{"formula": "AlB2N3", "sg": "Imm2", "case": "-1% uniaxial strain along [010]", "xc": "LAK", "ΔE vs. the undeformed cell [meV per atom]": 1.594, "applied uniaxial stress (σ > 0 for tension) [GPa]": -6.294}
{"formula": "rhombohedral MgCN2", "sg": "No. 166", "case": "+1% biaxial strain parallel to (11-20), zero out-of-plane strain", "xc": "DFT-r2SCAN", "ΔE vs. the undeformed cell [meV per atom]": 2.015, "mean in-plane normal stress in the tension-positive convention [GPa]": 3.285}
{"formula": "ZrMo2O8", "sg": "Pmn21", "case": "+2% uniaxial strain along [010], other dimensions held", "xc": "DFT-PBEsol", "ΔE vs. the undeformed cell [meV per atom]": 1.376, "applied uniaxial stress (σ > 0 for tension) [GPa]": 1.093}
{"formula": "Pb3SnO6", "sg": "R-3", "case": "-1% uniaxial strain along [11-20]", "xc": "DFT (LDA)", "ΔE vs. the undeformed cell [meV per atom]": 0.617, "applied uniaxial stress (σ > 0 for tension) [GPa]": -1.408}
{"formula": "hexagonal HfK2H6", "sg": "No. 189", "case": "(0001) in-plane biaxial strain of +1%", "xc": "rSCAN", "ΔE vs. the undeformed cell [meV per atom]": 0.174, "mean in-plane normal stress in the tension-positive convention [GPa]": 0.935}
{"formula": "CdN6", "sg": "C2", "case": "-1.2% uniaxial strain along [100]", "xc": "DFT-PBEsol", "ΔE vs. the undeformed cell [meV per atom]": 0.188, "applied uniaxial stress (σ > 0 for tension) [GPa]": -0.357}
{"formula": "α-PbO2-type TiO2", "case": "-1.5% biaxial strain parallel to (001), zero out-of-plane strain", "xc": "DFT-r2SCAN", "ΔE vs. the undeformed cell [meV per atom]": 7.599, "mean in-plane normal stress in the tension-positive convention [GPa]": -8.247}
{"formula": "wurtzite BP", "case": "+2.25% biaxial strain parallel to (11-20), zero out-of-plane strain", "xc": "WC", "ΔE vs. the undeformed cell [meV per atom]": 16.26, "mean in-plane normal stress in the tension-positive convention [GPa]": 9.308}
{"formula": "cubic ZrAg3KSe4", "sg": "No. 215", "case": "+0.8% strain applied along the [110] axis", "xc": "AM05", "ΔE vs. the undeformed cell [meV per atom]": 0.043, "applied uniaxial stress (σ > 0 for tension) [GPa]": 0.062}
{"formula": "tetragonal Li2O", "sg": "No. 136", "case": "+1.5% strain applied along the [100] axis", "xc": "vdW-DF-C09", "ΔE vs. the undeformed cell [meV per atom]": 0.124, "applied uniaxial stress (σ > 0 for tension) [GPa]": 0.337}
{"formula": "orthorhombic Co2WTa3", "sg": "No. 42", "case": "(001) in-plane biaxial strain of -0.75%", "xc": "EAM (force field)", "ΔE vs. the undeformed cell [meV per atom]": 1.693, "mean in-plane normal stress in the tension-positive convention [GPa]": -2.381}
{"formula": "BaZnO2", "sg": "Cmcm", "case": "-1% biaxial strain in the (001) plane", "xc": "WC", "ΔE vs. the undeformed cell [meV per atom]": 2.497, "mean in-plane normal stress in the tension-positive convention [GPa]": -2.520}